First-principles data

| crystal | symmetry | system | theory | remark | result |
|---|---|---|---|---|---|
| wurtzite-stannite copper cadmium germanium sulfide | - | arsenic dopant on a sulfur site (As_S) (site 2 of 3), on 1 of 16 sublattice sites | optPBE-vdW | doubtful: it includes the strain energy of another functional's geometry | substitution energy 1.6 eV |
| orthorhombic V2TiC2 | #71 | - | HSE06 | - | theoretical band gap 0.0 eV |
| tetragonal CuW4Ta5 | #123 | (110) face, d_slab = 6.8 Å | PET-MAD-S 1.6 (machine-learned potential) | - | surface energy 2.9 J/m² |
| SnSeTe | Pnma | (010) surface, 8.1 Å film | r2SCAN | doubtful: it includes the strain energy of another functional's geometry | surface energy 0.2 J/m² |
| cubic V (vanadium metal) | #227 | - | r2SCAN | - | density of states within about 0.2 eV of the Fermi level 1.428 states/eV per atom |
| YScNb3C4 | Cm | - | PBEsol | - | theoretical band gap 0.0 eV |
| Sr2Au2PAs | P-6m2 | (11-20) surface, 11.0 Å film | PBEsol | - | surface energy 0.9 J/m² |
| Ni3Sn2Sb2 | Cm | (010) surface, 8.1 Å film | HSE06 | - | theoretical band gap 0.0 eV |
| tetragonal InMg2NaSe4 | #121 | (100) face, d_slab = 6.2 Å | HISS | - | ionization potential 6.3 eV |
| orthorhombic Lu2S2Te | #71 | (010) face, d_slab = 10.4 Å | PBEsol | - | surface energy 0.4 J/m² |
| Na3LaCl6 | R-3 | - | r²SCAN+rVV10 | - | formation energy -2.4 eV per atom |
| cubic AuYMg2 | #216 | neutral yttrium-on-magnesium antisite defect (Y_Mg) (next to 4 Mg and 4 Y), 32-site supercell | r2SCAN | - | density of states within about 0.4 eV of the Fermi level 0.379 states/eV per atom |